{"compound": "Si2H6* dissociation to 2 SiH3* on Mo(110) pre-covered with 8.9 Cl atoms/nm²", "system": "cell cross-section 1.12 nm^2", "method": "optB88-vdW//rev-vdW-DF2", "remark": "the same calculation in rev-vdW-DF2 missed its lab check on clean surfaces' barriers; the layer rearranges into a higher form than its reference, and a lower one may exist; any barrier to entering the layer is left out; only an estimate, as no saddle converged", "E_a,app (from the gas-phase reactant) [eV]": 1.28}
{"compound": "reaction Ni(Me-amd)2* → Ni(CH3NC(CH3)NCH2)(Me-amd)* + H* on Ni/Si-terminated NiSi(111) precovered with 3.9 I per nm²", "system": "1.54 nm² cell, Me-amd: N,N'-dimethylacetamidinate", "method": "r²SCAN+rVV10//rev-vdW-DF2", "remark": "the same calculation in rev-vdW-DF2 missed its lab check on clean surfaces' barriers; the barrier may be far too high, as the path may not begin at the reactant's lowest pose; the layer rearranges into a higher form than its reference, and a lower one may exist", "E_a,app (from the gas-phase reactant) [eV]": -2.73, "transition-state destabilisation relative to the clean surface, both energies referenced to the gas (positive = less stable) [eV]": 1.13}
{"compound": "the reaction Ir(EtCp)(CO)2* → Ir(cyclo[C(CHCH3)CHCHCHCH])(CO)2* + H* on Ir(111) precovered with 5.6 NH per nm²", "system": "1.61 nm² cell", "method": "RPBE//rev-vdW-DF2", "remark": "the layer has a lower arrangement that the search missed; the layer rearranges into a higher form than its reference, and a lower one may exist; the search may have missed a lower arrangement of the layer", "E_a,app (from the gas-phase reactant) [eV]": 0.99, "transition-state destabilisation relative to the clean surface, both energies referenced to the gas (positive = less stable) [eV]": 1.46}
{"compound": "reaction Ru(CO)4* → Ru(CO)3* + CO* on Ru/Si-terminated CsCl-type RuSi(110) precovered with 10.3 H per nm²", "system": "cell cross-section 0.97 nm^2", "method": "r²SCAN+rVV10//rev-vdW-DF2", "remark": "the same calculation in rev-vdW-DF2 missed its lab check on clean surfaces' barriers; the layer rearranges into a higher form than its reference, and a lower one may exist; only an estimate, as no saddle converged", "E_a,app (from the gas-phase reactant) [eV]": -3.29}
{"compound": "the reaction Ru(EtCp)(dmpd)* → Ru(EtCp)* + dmpd* on Ru(10-15) precovered with 5.9 O per nm²", "system": "1.69 nm² cell, dmpd: 2,4-dimethylpentadienyl", "method": "optB88-vdW//rev-vdW-DF2", "remark": "the same calculation in rev-vdW-DF2 missed its lab check on clean surfaces' barriers; the barrier may be far too high, as the path may not begin at the reactant's lowest pose; the layer rearranges into a higher form than its reference, and a lower one may exist; the search may have missed a lower arrangement of the layer", "E_a,app (from the gas-phase reactant) [eV]": -2.67}
{"compound": "splitting of surface-bound Ti(CH3)Cl3 into surface-bound Ti(CH2)Cl3 and one hydrogen adatom on the Si termination of C54-TiSi2(111) precovered with CH3 at an areal density of 8.8 nm⁻²", "system": "cell cross-section 1.36 nm^2", "method": "r²SCAN+rVV10//rev-vdW-DF2", "remark": "the same calculation in rev-vdW-DF2 missed its lab check on clean surfaces' barriers; the surface itself rearranges; the layer rearranges into a higher form than its reference, and a lower one may exist; may include a further rebuilding of the surface", "E_a,app (from the gas-phase reactant) [eV]": 1.61}
{"compound": "reaction Ni(CH2CHCH2)(Cp)* → Ni(Cp)* + CH2CHCH2* on Ni-terminated δ-Ni2Si(100) (axes b < a < c) precovered with 4.8 I per nm²", "system": "cell cross-section 1.05 nm^2", "method": "RPBE//rev-vdW-DF2", "remark": "a lower path may have been missed; DFT didn't follow the whole path", "E_a,app (from the gas-phase reactant) [eV]": 2.14}
{"compound": "surface reaction WOF4_ad → WF4_ad + O_ad on Si-terminated WSi2(112) (tetragonal phase) in the presence of 6.4 coadsorbed Cl per nm²", "system": "cell cross-section 1.24 nm^2", "method": "rev-vdW-DF2", "remark": "this method missed its lab check on clean surfaces' barriers; the layer has a lower arrangement that the search missed; the saddle has no imaginary mode on a rigid slab; the surface itself rearranges; may include a further rebuilding of the surface", "E_a,app (from the gas-phase reactant) [eV]": 1.33}